Simulation summary

## Sc8RuCu2 (C2/m)
r2SCAN meta-GGA results
V/N: 20.2 Å3/atom